Crystal	Symmetry	Theory	Remark	Result
PbPdP2O7	Pnma	r2SCAN	-	nearest neighbours (P–O) 1.48 Å; nearest neighbours (Pd–O) 2.02 Å; nearest neighbours (Pb–O) 2.49 Å
Zr-Cu-Ga compound ZrCu2Ga2	I4/mmm, no. 139	r2SCAN	-	mean Bader basin volume (Zr) 15.7 Å³; mean Bader basin volume (Cu) 14.1 Å³; mean Bader basin volume (Ga) 16.5 Å³
Tc3Se4I	P21/c, no. 14	r2SCAN + spin-orbit coupling	-	valence spin splitting 0.00 meV; valence spin splitting coefficient α 0.00 eV Å; conduction spin splitting 0.00 meV; conduction spin splitting coefficient α 0.00 eV Å
NaNi3(CO3)4	R32, no. 155	r2SCAN+U	-	net magnetic moment 0.25 μB/atom
BaCoSi (barium cobalt silicide)	P4/nmm, no. 129	r2SCAN+rVV10	-	shear modulus 17.7 GPa; Young's modulus 45.1 GPa; Poisson ratio 0.27; density 4.90 g/cm³; hydrostatic bulk modulus 28.4 GPa; universal anisotropy index 8.7
FeIF3	P21/c, no. 14	r2SCAN+U	-	mean Bader charge (Fe) 2.06 e; mean Bader charge (I) 0.11 e; mean Bader charge (F) -0.72 e
C12H13NO3S	P21, no. 4	r2SCAN+rVV10	-	energy above hull 178 meV/atom; cohesive energy 4.89 eV/atom; density 1.42 g/cm³
TlNpVCl6	P-31c	r2SCAN+U+rVV10	-	formation energy -1.82 eV/atom
CaZrAs	P4/nmm	r2SCAN	metallic, and in good metals electrons carry most of the heat	bulk over shear modulus 1.58; longitudinal sound speed 5.23 km/s; transverse sound speed 3.06 km/s; mean sound speed 3.40 km/s; Debye temperature 354 K; minimum lattice thermal conductivity 0.77 W/(m K)
Ca2YMg	P4mm	r2SCAN	-	states at the Fermi level 0.88 per eV per atom
Ca-Cu-Sn compound Ca3Cu8Sn4	P63mc, no. 186	r2SCAN	-	nearest neighbours (Cu–Cu) 2.48 Å; nearest neighbours (Cu–Sn) 2.62 Å; nearest neighbours (Ca–Cu) 3.14 Å
K2FeCl2F2	C2/m, no. 12	r2SCAN+U	-	energy above hull 0.0 meV/atom; density 2.75 g/cm³
Cu-Au-Zn compound CuAu2Zn	I-4m2, no. 119	r2SCAN	-	absorption of a small sphere in water (400 to 700 nm) 27 μm²/μm³; absorption of a small sphere in water (700 to 1350 nm) 1.3 μm²/μm³
Y2PdAu3Ga4	P-4m2	r2SCAN	-	plasma frequency 5.21 eV; rms Fermi velocity 6.65 ×10⁵ m/s; resistivity times mean free path 12.4 ×10⁻¹⁶ Ω m²; lowest plasma frequency 4.48 eV; highest plasma frequency 5.54 eV; resistivity times mean free path along best axis 10.8 ×10⁻¹⁶ Ω m²
Ta-V-Mo compound Ta6VMo	I4/mmm, no. 139	r2SCAN	-	sizes of spin moments (with spin-orbit coupling, V) 1.47 μB
Cr3(PO4)2	P-1	r2SCAN+U	-	largest spin moment within a sphere 3.10 μB
Ni-Rh-Pt compound Ni4RhPt	P4/mmm, no. 123	r2SCAN	-	states at Fermi level with spin-orbit coupling 1.18 per eV per atom; cohesive energy with spin-orbit coupling 4.78 eV/atom
AgCu2GaSe4	Pmn21	HSE06	-	computed band gap 0.00 eV
NH4GdP4O12	C2/c, no. 15	r2SCAN	-	magnetisation 0.34 T
C5H4Br13Cu5N	P-1, no. 2	r2SCAN+rVV10	-	energy above hull 113 meV/atom; cohesive energy 3.55 eV/atom; density 4.09 g/cm³
Ti6CoNi5	C2/m	r2SCAN	-	net magnetic moment 0.16 μB/atom
BaPdO(AsO4)	C2/c, no. 15	r2SCAN shifted to the HSE06 gap	-	onset of direct absorption at 10 per μm 1.49 eV; efficiency of an ideal solar cell 0.5 μm thick by direct absorption 32.2 %
Sr-Pd-Au compound Sr3Pd8Au	R-3m, no. 166	r2SCAN	-	states at Fermi level with spin-orbit coupling 0.57 per eV per atom
Sr2Ge3O8	C2/m, no. 12	r2SCAN	-	formation energy -2.31 eV/atom